formula & space group & theory & cell volume per atom [A^3/atom] \\
\hline
Ho3Pa3Hf2O16 & Im-3m & HSE & 12 \\
ZrSb2O7 & C2/c, no. 15 & r²SCAN & 12 \\